DFT results

Task: estimate the HISS result for HfZr7C4N [R3m].
Answer: mixing energy relative to Hf₈C₄N and Zr₈C₄N in the R-3m structure -1.380 meV atom⁻¹